Simulation summary

Sr10Si10O in No. 12 was studied in r2SCAN, where its electronic DOS in a window of about ±0.4 eV centered on the Fermi energy equals 0.283 states/eV per atom.

Co8N in No. 225 was studied in LDA, where its electronic DOS in a window of about ±0.4 eV centered on the Fermi energy equals 1.163 states/eV per atom, its spin polarization near E_F equals -46.00 % and its largest local magnetic moment (spin contribution) equals 1.834 Bohr magnetons.

A neutral silicon-site vacancy (site 2 of 4) in Si4C in No. 12 (30-atom cell) was studied in r2SCAN, where its electronic DOS in a window of about ±0.4 eV centered on the Fermi energy equals 0.246 states/eV per atom.

Substitutional antimony on the tellurium site in HfTiSe3Te in No. 156 (1 in 4) was studied in HSE12, where its electronic DOS in a window of about ±0.4 eV centered on the Fermi energy equals 0.217 states/eV per atom.

Within rMS-RPBEl, LaNi4Cu in F-43m is found to have an electronic DOS in a window of about ±0.4 eV centered on the Fermi energy of 0.950 states/eV per atom.

Within HISS+SOC, substitutional hafnium on the scandium site in Sc3RuAl3Sn2 in No. 189 (1 in 9) is found to have an electronic DOS in a window of about ±0.4 eV centered on the Fermi energy of 0.188 states/eV per atom.

Within r2SCAN+rVV10, substitutional cobalt on the nickel site in SrNiCu2Ga4 in No. 166 (1 in 4) is found to have an electronic DOS in a window of about ±0.4 eV centered on the Fermi energy of 0.358 states/eV per atom.

Within BEEF-vdW, substitutional hafnium on the titanium site in ZrTiMoCu in No. 216 (1 in 8) is found to have an electronic DOS in a window of about ±0.4 eV centered on the Fermi energy of 0.783 states/eV per atom.

Within r2SCAN+D3(BJ)-ATM, substitutional antimony on the silicon site (site 1 of 2) in MoSi7C8 in No. 119 (1 in 14) is found to have an electronic DOS in a window of about ±0.4 eV centered on the Fermi energy of 0.167 states/eV per atom, a spin polarization near E_F of -3.37 %, a net spin magnetic moment per cell of 4.099 Bohr magnetons and a largest local magnetic moment (spin contribution) of 1.112 Bohr magnetons.

A neutral Ta vacancy in Ta2W5Mo in Pbam (32-atom cell) was studied in HSE06, where its electronic DOS in a window of about ±0.4 eV centered on the Fermi energy equals 0.428 states/eV per atom.

Within v2-sregTM, Mn2GeS4 in No. 227 is found to have an electronic DOS in a window of about ±0.4 eV centered on the Fermi energy of 0.349 states/eV per atom, a spin polarization near E_F of 56.40 % and a largest local magnetic moment (spin contribution) of 4.211 Bohr magnetons. Experiment gives Mn2GeS4 (orthorhombic, Pnma) an ordered moment of 4.7 μB (for Mn, 4.2 K).

A neutral platinum-on-rhodium antisite in RhPt2B in No. 59 (32-atom cell) was studied in HSE12s, where its electronic DOS in a window of about ±0.4 eV centered on the Fermi energy equals 0.458 states/eV per atom.

Cu substituting for Pd in MgPdNiIn in F-43m (25% Cu) was studied in WC, where its electronic DOS in a window of about ±0.4 eV centered on the Fermi energy equals 0.480 states/eV per atom.

Within HSEsol, BaSc4Al5 in No. 123 is found to have an electronic DOS in a window of about ±0.4 eV centered on the Fermi energy of 0.447 states/eV per atom.

Within PBEsol, substitutional titanium on the tantalum site (site 1 of 2) in Ta2MoAlN2 in No. 11 (1 in 8) is found to have an electronic DOS in a window of about ±0.4 eV centered on the Fermi energy of 0.357 states/eV per atom.

Within OFR2, TiNb4C4 in I4/m is found to have an electronic DOS in a window of about ±0.4 eV centered on the Fermi energy of 0.427 states/eV per atom.

Substitutional aluminum on the silicon site in Ti4Si2CN in No. 164 (1 in 8) was studied in MS-B86bl, where its electronic DOS in a window of about ±0.4 eV centered on the Fermi energy equals 0.393 states/eV per atom.

IrGe2 in No. 12 was studied in r2SCAN (remark: doubtful), where its electronic DOS in a window of about ±0.4 eV centered on the Fermi energy equals 0.314 states/eV per atom.

Within mTASK, a neutral carbon interstitial in Hf5Nb3CN7 in No. 6 (32-atom cell) is found to have an electronic DOS in a window of about ±0.4 eV centered on the Fermi energy of 0.288 states/eV per atom.

Within BEEF-vdW, Ni6AuAg3In2 in No. 156 is found to have an electronic DOS in a window of about ±0.4 eV centered on the Fermi energy of 1.026 states/eV per atom.

A neutral aluminum-on-molybdenum antisite (next to 9 Al and 3 Co) in Mo2CoAl9 in No. 1 (36-atom cell) was studied in r2SCAN, where its electronic DOS in a window of about ±0.4 eV centered on the Fermi energy equals 0.305 states/eV per atom, its spin polarization near E_F equals -18.42 %, its net spin magnetic moment per cell equals 3.924 Bohr magnetons and its largest local magnetic moment (spin contribution) equals 1.151 Bohr magnetons.

Within r2SCAN+SOC, a neutral Ga-on-Sn antisite in LaCu2GaSn in P4/nmm (30-atom cell) is found to have an electronic DOS in a window of about ±0.4 eV centered on the Fermi energy of 0.439 states/eV per atom.

Within HSE06, substitutional lanthanum on the neptunium site in NpH3 in No. 164 (1 in 12) is found to have an electronic DOS in a window of about ±0.4 eV centered on the Fermi energy of 0.117 states/eV per atom, a spin polarization near E_F of 5.78 %, a net spin magnetic moment per cell of 3.745 Bohr magnetons and a largest local magnetic moment (spin contribution) of 3.002 Bohr magnetons.

Within r2SCAN+SOC, substitutional phosphorus on the germanium site (site 1 of 11) in SnGe11 in No. 6 (1 in 44) (remark: doubtful) is found to have an electronic DOS in a window of about ±0.4 eV centered on the Fermi energy of 0.104 states/eV per atom.